| crystal | space group | functional | result |
|---|---|---|---|
| CsClF2 | P63/mmc | PET-MAD-S 1.6 (machine-learned potential) | volume 29.9 Å³ per atom |
| orthorhombic Ag<sub>2</sub>MgI<sub>4</sub> | Cmmm | DFT (r2SCAN) | bulk modulus 27 GPa |